| Crystal | Space group | Method | Volume [Å³ per atom] |
|---|---|---|---|
| scandium gallium nitride (ScGa2N3) | Imm2 | PET-OMAD-S (machine-learned potential) | 12.3 |